Computed values

- conversion of the ring species cyclo[CH(CH2CH3)CH2CH2CH2CH2CH2]* to cyclo[C(CH2CH3)CH2CH2CH2CH2CH2]* with release of H* onto Mo(321): harmonic transition-state theory on rev-vdW-DF2 (remark: this method missed its lab check on barriers) log10 k_f(200 °C) in s⁻¹ 6.2, log10 k_f(300 °C) in s⁻¹ 7.4, log10 k_f(400 °C) in s⁻¹ 8.2, lg(k_rev/s⁻¹) at 300 °C, site-normalised, unit coverages 2.2, log10 of the fraction of gas-phase collisions with the surface that lead to reaction at 300 °C -1.6